Computed values

Crystal, Symmetry, Method, Result
monoclinic Ag2GeHgS3Se, Cm, "the study of doping limits (r²SCAN, against HSE06's band edges)", n-type pinning energy below the CBM 0.07 eV; p-type Fermi-level pinning energy above the valence-band maximum 0.29 eV
monoclinic CdTe3Zn2, Cc, "the study of doping limits (r²SCAN+rVV10, against HSE06's band edges)", n-type pinning energy below the CBM 0.23 eV; p-type Fermi-level pinning energy above the valence-band maximum -0.49 eV; lower of the n-type and p-type doping limits -0.49 eV
CuAu-ordered GaAlAs2, P-4m2, "the study of doping limits (r²SCAN, against HSE06's band edges)", n-type pinning energy below the CBM -0.28 eV; p-type Fermi-level pinning energy above the valence-band maximum -0.49 eV
AuS2Br, C2221, "the study of doping limits (r²SCAN+rVV10, against HSE06's band edges)", n-type pinning energy below the CBM 0.32 eV
In2GeS, I-42d, "the study of doping limits (r²SCAN, against HSE06's band edges)", n-type pinning energy below the CBM -0.70 eV; p-type Fermi-level pinning energy above the valence-band maximum 0.42 eV; larger of the doping-limit offsets EC − E_lim(n) and E_lim(p) − EV 0.42 eV
Ba2InNbO6, Fm-3m, "the study of doping limits (r²SCAN, against HSE06's band edges)", n-type pinning energy below the CBM 1.21 eV; p-type Fermi-level pinning energy above the valence-band maximum 1.09 eV
monoclinic AgInSe3Zn, Cm, "the study of doping limits (r²SCAN+rVV10, against HSE06's band edges)", n-type pinning energy below the CBM 0.04 eV; p-type Fermi-level pinning energy above the valence-band maximum 0.09 eV; lower of the n-type and p-type doping limits 0.04 eV
orthorhombic perovskite O3ScY, -, "the study of doping limits (r²SCAN, against HSE06's band edges)", n-type pinning energy below the CBM 0.70 eV
monoclinic AgHgO4V, C2, "the study of doping limits (r²SCAN, against HSE06's band edges)", n-type pinning energy below the CBM 1.42 eV
orthorhombic CaMgP2Sr, Cmc21, "the study of doping limits (r²SCAN+rVV10, against HSE06's band edges)", n-type pinning energy below the CBM -0.43 eV; p-type Fermi-level pinning energy above the valence-band maximum 0.05 eV
orthorhombic O10Sn2Ti3, Cmm2, "the study of doping limits (r²SCAN, against HSE06's band edges)", n-type pinning energy below the CBM -0.013 eV; p-type Fermi-level pinning energy above the valence-band maximum 1.51 eV
monoclinic Ba3P4Sn2, P21/c, "the study of doping limits (r²SCAN+rVV10, against HSE06's band edges)", n-type pinning energy below the CBM -0.35 eV; p-type Fermi-level pinning energy above the valence-band maximum -0.12 eV
stannite Cu2ZnGeSe4, I-42m, "the study of doping limits (r²SCAN+rVV10, against HSE06's band edges)", n-type pinning energy below the CBM 0.36 eV; p-type Fermi-level pinning energy above the valence-band maximum 0.03 eV; lower of the n-type and p-type doping limits 0.03 eV
orthorhombic GaLaO3, -, "the study of doping limits (r²SCAN, against HSE06's band edges)", n-type pinning energy below the CBM 1.11 eV; p-type Fermi-level pinning energy above the valence-band maximum 1.17 eV
enargite-type Cu3PS4, -, "the study of doping limits (r²SCAN+rVV10, against HSE06's band edges)", n-type pinning energy below the CBM 1.05 eV; p-type Fermi-level pinning energy above the valence-band maximum -1.15 eV; lower of the n-type and p-type doping limits -1.15 eV
monoclinic MgTe3Zn2, Cc, "the study of doping limits (r²SCAN, against HSE06's band edges)", n-type pinning energy below the CBM 0.38 eV; p-type Fermi-level pinning energy above the valence-band maximum -0.23 eV; larger of the doping-limit offsets EC − E_lim(n) and E_lim(p) − EV 0.38 eV
trigonal As2CdO6, P-31m, "the study of doping limits (r²SCAN, against HSE06's band edges)", n-type pinning energy below the CBM -0.40 eV; p-type Fermi-level pinning energy above the valence-band maximum 1.40 eV
BaCa2O3, P-3m1, "the study of doping limits (r²SCAN, against HSE06's band edges)", n-type pinning energy below the CBM 0.19 eV; p-type Fermi-level pinning energy above the valence-band maximum 0.33 eV
monoclinic Cu2GeHgS2Se2, C2, "the study of doping limits (r²SCAN, against HSE06's band edges)", n-type pinning energy below the CBM 0.12 eV; p-type Fermi-level pinning energy above the valence-band maximum 0.02 eV
rhombohedral Ba2BrP, R-3m, "the study of doping limits (r²SCAN+rVV10, against HSE06's band edges)", n-type pinning energy below the CBM -0.799 eV; p-type Fermi-level pinning energy above the valence-band maximum 0.74 eV
orthorhombic BaCuLaSe3, Pnma, "the study of doping limits (r²SCAN+rVV10, against HSE06's band edges)", n-type pinning energy below the CBM 0.36 eV; p-type Fermi-level pinning energy above the valence-band maximum 0.10 eV; lower of the n-type and p-type doping limits 0.10 eV
orthorhombic CdMg2Se5Zn2, Imm2, "the study of doping limits (r²SCAN, against HSE06's band edges)", n-type pinning energy below the CBM -0.29 eV; p-type Fermi-level pinning energy above the valence-band maximum -0.09 eV; larger of the doping-limit offsets EC − E_lim(n) and E_lim(p) − EV -0.09 eV
orthorhombic Ag2INO3, P212121, "the study of doping limits (r²SCAN, against HSE06's band edges)", n-type pinning energy below the CBM 1.55 eV; p-type Fermi-level pinning energy above the valence-band maximum 0.48 eV
monoclinic ordered Hg0.5Cd0.5O, C2/m, "the study of doping limits (r²SCAN, against HSE06's band edges)", n-type pinning energy below the CBM -1.10 eV; p-type Fermi-level pinning energy above the valence-band maximum -0.13 eV